Crystal & Space group & Case & Theory & Remark & Result \\
\hline
orthorhombic Ga2TeSe & Ima2, #46 & +3% biaxial strain parallel to (001), zero out-of-plane strain & PBEsol & - & energy relative to the unstrained structure 10.12 meV atom⁻¹; direction-averaged in-plane stress σip (positive for tension) 2.107 GPa \\
orthorhombic barium metaniobate & Pmma, #51 & (010)-plane biaxial strain: +1.6% & r²SCAN & - & energy relative to the unstrained structure 6.407 meV atom⁻¹; direction-averaged in-plane stress σip (positive for tension) 4.820 GPa \\
tetradymite-type Sb2SeTe2 & R-3m, #166 & (11-20)-plane biaxial strain: -1% & vdW-DF-cx & - & energy relative to the unstrained structure 1.466 meV atom⁻¹; direction-averaged in-plane stress σip (positive for tension) -0.780 GPa \\
monoclinic In2Ga3P4Sb & Cm, #8 & ε_[010] = +2.4%, uniaxial & PET-OMat-S (machine-learned potential) & - & energy relative to the unstrained structure 3.754 meV atom⁻¹; uniaxial normal stress (compression negative) 2.059 GPa \\
orthorhombic W2Si3Ge & Amm2, #38 & ε_[100] = -1.2%, uniaxial & PET-OMAD-S (machine-learned potential) & - & energy relative to the unstrained structure 2.588 meV atom⁻¹; uniaxial normal stress (compression negative) -5.077 GPa \\
tetragonal Sc4Au3Cu & P4/mmm, #123 & (001)-plane biaxial strain: -0.75% & r²SCAN & doubtful & energy relative to the unstrained structure 1.245 meV atom⁻¹ \\
monoclinic Sb2PTe3 & Cm, #8 & ε_[001] = -0.5%, uniaxial & r2SCAN+D3(BJ) & - & energy relative to the unstrained structure 0.096 meV atom⁻¹; uniaxial normal stress (compression negative) -0.203 GPa \\
orthorhombic NiFe3O6 & Cmmm, #65 & ε_[001] = -4.5%, uniaxial & PET-OMat-S (machine-learned potential) & - & energy relative to the unstrained structure 15.66 meV atom⁻¹; uniaxial normal stress (compression negative) -10.56 GPa \\
orthorhombic Ru4Cu & Immm, #71 & (001)-plane biaxial strain: -1.2% & PET-OMat-S (machine-learned potential) & - & energy relative to the unstrained structure 6.084 meV atom⁻¹; direction-averaged in-plane stress σip (positive for tension) -6.152 GPa \\
tetragonal CoRhNi10 & I4/mmm, #139 & [001], [110] shear strain component = +1.5% & MACE-MPA-0 (machine-learned potential) & - & energy relative to the unstrained structure 1.086 meV atom⁻¹; shear stress 2.060 GPa \\
tetragonal tungsten digermanide & I4/mmm, #139 & (001)-plane biaxial strain: +3.6% & PET-MAD-S 1.6 (machine-learned potential) & - & energy relative to the unstrained structure 43.44 meV atom⁻¹; direction-averaged in-plane stress σip (positive for tension) 11.94 GPa \\
Hf5N4 & I4/m & -3.6% biaxial strain in the (110) plane & PBEsol & - & energy relative to the unstrained structure 54.22 meV atom⁻¹; direction-averaged in-plane stress σip (positive for tension) -20.22 GPa \\
tetragonal Ag6GeSO8 & I4_1/amd, #141 & (001)-plane biaxial strain: +1% & PBEsol & - & energy relative to the unstrained structure 0.578 meV atom⁻¹; direction-averaged in-plane stress σip (positive for tension) 0.837 GPa \\
wurtzite MnTe & P63mc & -2% biaxial strain in the (10-10) plane & SevenNet-0 (machine-learned potential) & not the ground state & energy relative to the unstrained structure 2.987 meV atom⁻¹; direction-averaged in-plane stress σip (positive for tension) -0.762 GPa \\
tetragonal indium & I4/mmm, #139 & ε_[001] = +1%, uniaxial & PBEsol+D3 & doubtful: the k-mesh, or the interpolation on it, may be too coarse & energy relative to the unstrained structure 0.104 meV atom⁻¹; uniaxial normal stress (compression negative) 0.556 GPa \\
Mn2Au3 & I4/mmm & +1% biaxial strain in the (001) plane & MACE-MPA-0 (machine-learned potential) & - & energy relative to the unstrained structure 0.849 meV atom⁻¹; direction-averaged in-plane stress σip (positive for tension) 0.826 GPa \\
monoclinic IrRhSi2 & P2_1/m, #11 & (010)-plane biaxial strain: +1% & r²SCAN & - & energy relative to the unstrained structure 2.836 meV atom⁻¹; direction-averaged in-plane stress σip (positive for tension) 3.345 GPa \\
monoclinic CoI3 & C2/m, #12 & ε_[010] = +1.6%, uniaxial & rev-vdW-DF2 & - & energy relative to the unstrained structure 1.259 meV atom⁻¹; uniaxial normal stress (compression negative) 0.846 GPa \\
rhombohedral barium bismuthate & R-3, #148 & [0001], [11-20] shear strain component = +2.4% & PET-MAD-S 1.6 (machine-learned potential) & - & energy relative to the unstrained structure 0.954 meV atom⁻¹; shear stress 0.915 GPa \\
Sr2PtAl & R3m & +2.4% biaxial strain in the (0001) plane & HSE06 & doubtful & energy relative to the unstrained structure 10.16 meV atom⁻¹ \\
rhombohedral Sn2Ge2Si3 & R3m, #160 & (0001)-plane biaxial strain: +1.6% & r²SCAN & - & energy relative to the unstrained structure 5.921 meV atom⁻¹; direction-averaged in-plane stress σip (positive for tension) 2.413 GPa \\
ε-dititanium nitride & - & (110)-plane biaxial strain: -1.2% & GFN1-xTB (tight binding) & - & energy relative to the unstrained structure 1.989 meV atom⁻¹; direction-averaged in-plane stress σip (positive for tension) -2.306 GPa \\
orthorhombic Ca2Ni6Cu3Ag & Imm2, #44 & under uniaxial strain of +1.5% in the [001] direction, other dimensions fixed & MACE-MPA-0 (machine-learned potential) & - & energy relative to the unstrained structure 1.603 meV atom⁻¹; uniaxial normal stress (compression negative) 2.258 GPa \\
monoclinic hexaindium heptasulfide & P2_1/m, #11 & (001)-plane biaxial strain: -0.75% & MACE-MPA-0 (machine-learned potential) & - & energy relative to the unstrained structure 0.628 meV atom⁻¹; direction-averaged in-plane stress σip (positive for tension) -0.568 GPa \\